DFT results

Task: estimate the hybrid DFT (HSE06) result for monoclinic Rh₂CuAl₈(010) surface in C2/m (6.8 Å film).
Answer: near-Fermi-level density of states (DOS, window half-width ≈ 0.2 eV) 0.358 states/eV per atom

Q: What does BLYP give for the (001) surface of OsGa2 in Fddd (8.7 Å film)?
A: The work function is 4.02 eV.

Q: What does hybrid DFT (HSE06) give for a (010) film of MgZrNi₂ (about 10 Å thick (on the ordered crystal's own axes))?
A: The theoretical bandgap energy is 0.00 eV.

Task: estimate the SevenNet-0 (machine-learned potential) result for trigonal La₃N₂S in P3̄m1.
Answer: ΔE_f -1.66 eV/atom

Task: estimate the v2-sregTM result for monoclinic TiAl₅(010) surface in C2/m (8.5 Å film).
Answer: work function 3.96 eV

Q: What does LDA+SOC give for the (001) surface of VO in P4/nmm (8.9 Å film)?
A: The work function is 3.73 eV.

Task: estimate the TASK result for tetragonal La₂AsSb(110) surface in P4/mmm (9.4 Å film).
Answer: IP 3.60 eV

Task: estimate the hybrid DFT (HSE06) result for the point defect Cd_Sn in tetragonal Cu₂HgSnTe₄ in I4̄2m (1 in 4).
Answer: theoretical max. energy gap near E_F 0.238 eV and theoretical energy separation between the highest filled and lowest empty states 0.000 eV

Experiment gives undoped In2S3 (β, I41/amd) a band gap of 2.0 eV (direct).
Q: What does hybrid DFT (HSE06) give for the point defect Ni_In in corundum-type diindium trisulfide (1 in 12)?
A: The theoretical max. energy gap near E_F is 1.115 eV, the theoretical energy separation between the highest filled and lowest empty states is 0.000 eV, the total spin magnetic moment of the cell is 1 μB and the maximum site-projected spin moment is 1.289 μB.

Task: estimate the HSE06@PBE result for a (10-10) film of cadmium(II) selenide (CdSe) (about 11 Å thick, with Te for the outermost Se).
Answer: electron affinity 4.05 eV

Q: What does N12-SX give for a sheet of scandium thiophosphate (ScPS₄)?
A: The electron affinity is 4.04 eV.

Q: What does hybrid DFT (HSE06) give for tetragonal Au₂Cu(001) surface in I4/mmm (5.7 Å film)?
A: The theoretical bandgap energy is 0.00 eV.

Q: What does DFT (r2SCAN) give for the point defect Si_Te in zinc-blende mercury(II) telluride (1 in 27)?
A: The lattice parameter along the a axis is 6.548 angstrom, the doped-site bond distance d_avg, averaged over the 4 nearest neighbours is 2.474 angstrom and the relative variation of the volume per atom is -1.298 %.

Q: What does hybrid DFT (HSE06) give for hexagonal Au₅Ag in P6̄m2 (remark: doubtful)?
A: The near-Fermi-level density of states (DOS, window half-width ≈ 0.4 eV) is 0.270 states/eV per atom.

Q: What does MS-B86bl give for tetragonal TiRu₄Al₃ in I4/mmm?
A: The near-Fermi-level density of states (DOS, window half-width ≈ 0.4 eV) is 0.670 states/eV per atom.

Q: What does DFT (PBEsol) give for Zn substituting for Ag in SrAgAl6 in P4/mmm (1 in 4)?
A: The near-Fermi-level density of states (DOS, window half-width ≈ 0.4 eV) is 0.273 states/eV per atom.

Task: estimate the mBEEF result for the point defect Vac_Y× in tetragonal LaYCu₂ in P4/mmm (32-atom cell).
Answer: near-Fermi-level density of states (DOS, window half-width ≈ 0.4 eV) 0.773 states/eV per atom

Q: What does MACE-MPA-0 (machine-learned potential) give for the point defect Al_Zn (6-fold site) in hexagonal SrZn₂ in P6₃/mmc (1 in 24)?
A: The substitution energy E_sub is -0.16 eV.

Q: What does MACE-MPA-0 (machine-learned potential) give for orthorhombic AuCu₂Sn in Amm2?
A: The G_H is 11.05 GPa, the modulus of elasticity (Hill average) is 31.82 GPa and the Poisson's ratio (Voigt–Reuss–Hill average) is 0.440.

Task: estimate the vdW-DF-cx result for Lu substituting for Pt in fluorite-type PtSn2 in Fm-3m (1 in 8).
Answer: near-Fermi-level density of states (DOS, window half-width ≈ 0.4 eV) 0.388 states/eV per atom

Task: estimate the DFT (r2SCAN) result for a (110) film of Hf3RuZn2 (about 9 Å thick).
Answer: near-Fermi-level density of states (DOS, window half-width ≈ 0.2 eV) 0.713 states/eV per atom

Q: What does DFT (r2SCAN) give for rhombohedral Ca₂LuSbO₆ in R3̄?
A: The m_h* (harmonic average over directions) is 1.665 m0.

Q: What does optB86b-vdW give for tetragonal YTaAl in P4/nmm?
A: The near-Fermi-level density of states (DOS, window half-width ≈ 0.2 eV) is 0.828 states/eV per atom.

Task: estimate the r2SCAN+rVV10 result for monoclinic Nb₂O₂F₃ in C2/c.
Answer: ΔE_f -3.04 eV/atom

Q: What does hybrid DFT (HSE06) give for a neutral In vacancy (site 2 of 2) in ZnIn2TiO6 in R3 (40-atom cell, from the pure elements)?
A: The ΔE_f is 8.31 eV.

Q: What does DFT (r2SCAN) give for the (100) surface of Au3Ag2In in Pmmn (4.8 Å film)?
A: The mean nearest-neighbour distance is 2.867 angstrom, the distance between the top and bottom atomic planes of the slab is 2.769 angstrom and the smallest interatomic separation is 2.849 angstrom.

Q: What does DFT (PBEsol) give for tetragonal CdIn₈ in I4/mmm?
A: The near-Fermi-level density of states (DOS, window half-width ≈ 0.4 eV) is 0.425 states/eV per atom.

Task: estimate the DFT (LDA) result for the (110) surface of YB6 in Pm-3m (8.6 Å film) (remark: doubtful: it includes the strain energy of another functional's geometry).
Answer: γ_surf 3.14 J m⁻²

Q: What does DFT (PBEsol) give for the point defect Vac_O× in hexagonal KAs₄O₆Br in P6/mmm (36-atom cell, from the pure elements)?
A: The ΔE_f is 3.40 eV.

Task: estimate the DFT (PBEsol) result for Al substituting for Sn (site 2 of 2) in ScRu4Sn3 in I4/mmm (1 in 12).
Answer: near-Fermi-level density of states (DOS, window half-width ≈ 0.4 eV) 0.395 states/eV per atom

Task: estimate the r2SCAN+SOC result for a neutral Mg-on-La antisite in MgLa2Sn9 in P4/mmm (24-atom cell).
Answer: near-Fermi-level density of states (DOS, window half-width ≈ 0.4 eV) 0.452 states/eV per atom

Q: What does DFT (r2SCAN) give for the (0001) surface of V2Mo2Al3 in R-3m (12.3 Å film)?
A: The near-Fermi-level density of states (DOS, window half-width ≈ 0.2 eV) is 0.739 states/eV per atom.